Computed values

formula, symmetry, theory, volume [Å³ per atom]
rhombohedral PbSi4C5, "R3m, no. 160", PET-OMat-S (machine-learned potential), 12